First-principles data

| compound | symmetry | method | result |
|---|---|---|---|
| tetragonal Ba2HfZrO6 | P4/mmm | GGA-PBEsol | lattice constant a 5.903 Å; lattice constant c 4.174 Å; density 7.312 g/cm³; mean distance to the nearest neighbour 2.259 Å |
| Ni4PbP10 | R3m | GGA-PBE | lattice constant a 7.068 Å; lattice constant c 17.74 Å |